{"compound": "tetragonal BiTi2O2", "space_group": "I4/mmm", "method": "DFT (r2SCAN)", "incompressibility [GPa]": 88}
{"compound": "Ge5Te6", "space_group": "C2/m", "method": "r2SCAN+D4", "incompressibility [GPa]": 41}